First-principles data

| formula | space group | system | method | remark | result |
|---|---|---|---|---|---|
| wurtzite AlN | P63mc | Se on N's site, charge +1 | r²SCAN | - | Se self-force constant along the softest principal axis 18.7 eV/Å²; on-site force constant of Se along the intermediate principal axis 20.0 eV/Å²; Se self-force constant along the stiffest principal axis 20.0 eV/Å² |
| GaAs | - | Se substitutional on As, charge +1 | r²SCAN | - | Se self-force constant (same in all directions) 7.5 eV/Å² |
| ZnInGaO4 | R3m, no. 160 | Se substitutional on O, ordered model, (1 Ga + 3 Zn)-coordinated O site, neutral | GGA-PBEsol | its small supercell probably lowers the symmetry | Se self-force constant along the softest principal axis 12.7 eV/Å²; on-site force constant of Se along the intermediate principal axis 13.9 eV/Å²; Se self-force constant along the stiffest principal axis 13.9 eV/Å² |